First-principles data

| crystal | symmetry | case | functional | remark | electron affinity [eV] | lab value |
|---|---|---|---|---|---|---|
| ordered TaAs0.5P0.5 | - | thin film exposing the (11-20) face, ~10 Å thick, outermost As replaced by Bi | HSE06 | doubtful: the step to a band edge, which was taken from another method's bands, may not hold here | 4.14 | - |
| NaYF4(11-20) slab | R-3m | 7.9-Å-thick slab | PBE0@PBE | - | 0.87 | - |
| Janus SnSSe | - | two-dimensional structure, layer count 3 | LDA | doubtful | 5.26 | - |
| cubic GeTe(100) slab | Fm-3m | 18.0-Å-thick slab | PBE+rVV10L | - | 3.81 | GeTe (R3m): electron affinity 4.2 eV (2e+20 carriers per cm³, from Al-Al2O3-GeTe junction, tunnelling) |
| In2NP | R3m | (11-20) surface, 3.8 Å film | PBEsol | - | 3.95 | - |
| ordered In0.25Ga0.75Se | P2_1/m | two-dimensional structure, layer count 2 | r2SCAN+D3(BJ) | - | 4.03 | - |
| ordered GaTe0.5Se0.5 | P-3m1 | two-dimensional structure, layer count 4 | r2SCAN+D3(BJ) | - | 3.92 | - |
| ordered InP0.5As0.5(11-20) slab | P3m1 | 6.3-Å-thick slab | HSE06@PBE | - | 4.02 | - |
| Al2GaAs3(010) slab | Imm2 | 6.1-Å-thick slab | HSE06@PBE | - | 4.60 | - |
| ZnSnO3(001) slab | C2/m | 12.0-Å-thick slab | optB86b-vdW+U | - | 6.30 | - |
| ordered Sn0.25Si0.25Ge0.5(11-20) slab | R3m | 6.2-Å-thick slab passivated with hydrogen | PBEsol | - | 3.42 | - |
| ordered W0.5Mo0.5Se2 | Pmmn | two-dimensional structure, 1-layer slab | rev-vdW-DF2 | - | 3.91 | - |